Calculated properties

formula & space group & system & observed & theory & remark & result \\
\hline
Re$_{3}$VS$_{4}$Te$_{4}$ & No. 160 & - & - & r2SCAN & - & density 7.954 g/cm³; mean distance to the nearest neighbour 2.461 Å; lattice constant a 7.063 Å; lattice constant c 18.10 Å; mean distance from the V site to its 6 nearest neighbours 2.513 Å \\
Pb2Al2O5 & Immm & - & Pb2Al2O5 (cubic): density = 6650 kg/m³ & HSE06 & - & density 4.872 g/cm³; mean distance to the nearest neighbour 1.860 Å; lattice constant a 4.013 Å; lattice constant b 6.080 Å; lattice constant c 15.32 Å; mean distance from the Pb site to its 6 nearest neighbours 2.570 Å \\
Hg3Bi3Te5Se & Cm & - & - & r2SCAN & doubtful: the cells may differ in a second way, such as a distortion that only some of them made, so their differences needn't come from the stated change & density 8.470 g/cm³ \\
Na$_{3}$BrI$_{2}$ & No. 44 & - & - & PBEsol & - & density 2.734 g/cm³; mean distance to the nearest neighbour 2.908 Å; lattice constant a 4.871 Å; lattice constant b 14.69 Å; lattice constant c 6.834 Å; mean distance from the Na site to its 4 nearest neighbours 2.984 Å \\
Al$_{2}$B$_{5}$N$_{4}$As$_{3}$ & No. 44 & - & - & r2SCAN & - & density 3.795 g/cm³; mean distance to the nearest neighbour 1.736 Å; lattice constant a 2.618 Å; lattice constant b 2.926 Å; lattice constant c 44.42 Å; mean distance from the As site to its first shell of neighbours 2.114 Å \\
NbW$_{3}$Se$_{7}$Te & No. 156 & - & - & r2SCAN+D3(BJ) & - & density 8.545 g/cm³; mean distance to the nearest neighbour 2.562 Å; lattice constant a 3.356 Å; lattice constant c 26.39 Å; mean distance from the Nb site to its 6 nearest neighbours 2.663 Å \\
zirconium iridium silicide Zr$_{3}$Ir$_{2}$Si$_{4}$ & No. 12 & - & - & r2SCAN & - & density 8.626 g/cm³; mean distance to the nearest neighbour 2.487 Å; lattice constant a 10.33 Å; lattice constant b 3.973 Å; lattice constant c 7.688 Å; β of the conventional cell 109.9 ° \\
V2Bi5O12 & C2/m & spins alternating (110) planes & - & r2SCAN & - & density 8.266 g/cm³; mean distance to the nearest neighbour 2.072 Å \\